compound & space group & system & method & strain energy [meV/atom] & average in-plane normal stress (+ tensile, − compressive) [GPa] \\
\hline
Eu2SeTe & R-3m & +0.8% biaxial strain in the (0001) plane & SevenNet-l3i5 (machine-learned potential) & 0.676 & 0.413 \\
BaSrW2O8 & I-4 & +2.25% biaxial strain in the (001) plane, other dimensions held & DFT-PBEsol & 6.302 & 3.276 \\